omega-IrCu2Al7(103) surface was studied in DFT (r2SCAN), where its work function equals 4.2 eV.

Within DFT (r2SCAN), Sc8RuAg2(001) surface (C2/m, No. 12) is found to have a work function of 3.4 eV.

The (31-1) surface of Th2Mo2C3 (C2/m) was studied in DFT (r2SCAN), where its work function equals 3.1 eV.

Cs2In7Sb(112) surface (P-4m2, No. 115) was studied in DFT (r2SCAN), where its work function equals 3.1 eV.